HSE gives Na2SO4·H2O (P2_1) a theoretical direct gap Eg^dir of 6.46 eV.
r2SCAN+rVV10 predicts that BaMgHg2 (P4/mmm) has a density of 8.78 g/cm³, an energy relative to competing phases of 82 meV per atom, a cohesion energy of 1.78 eV per atom and a N(EF) of 0.56 per eV per atom.
r2SCAN+rVV10 predicts that Sc2SnC MAX phase has an average volume per atom of 18.1 Å3/atom.
r²SCAN gives the (210) surface of WNiB2 (P2_1/m) (treated as non-magnetic) a surface formation energy of 2.43 J/m².
an independent-particle absorption spectrum (r2SCAN, shifted to HSE06's gap) predicts that Sr2MgWO6 (I4/m) has an optical birefringence at 589 nm of 0.007, a n(589 nm) of 2.10 and a theoretical optical absorption edge minus bandgap of 0.23 eV.
PBEsol, quasi-harmonic to first order gives Sr3TbHg3Tl (R-3m) an αL (directional mean, 300 K, PBEsol) of 20.7 ppm/°C, a Grüneisen γ (PBEsol, 300 K) of 1.78 and a PBEsol thermal pressure coefficient at room temperature of 2.55 MPa/K.
r²SCAN gives LuZrTcBe (P4mm) a density of 8.68 g/cm³, an energy relative to competing phases of 104 meV per atom, a cohesion energy of 5.20 eV per atom and a N(EF) of 0.68 per eV per atom.
r2SCAN+rVV10 gives RaBaZnN2 (P4/nmm) a density of 6.58 g/cm³, an energy relative to competing phases of 3 meV per atom and a cohesion energy of 3.61 eV per atom.
GGA-PBEsol gives Ti4SnC3 (R-3m) an electron-phonon resistivity at 300 K of 21.4 uOhm cm.
r²SCAN predicts that K2CuAs (Cmcm) has a Nv*K* at 600 K for a hole density of 10²¹ cm⁻³ of 0.8.
r2SCAN, of the electrons alone, at long wavelengths predicts that NaLi2Br3 (Cc) has a refractive index n of 1.598 and a refractive index anisotropy (Δn) of 0.022.
r2SCAN+rVV10 gives Na2PdS2 (C2/m) an average volume per atom of 20.1 Å3/atom.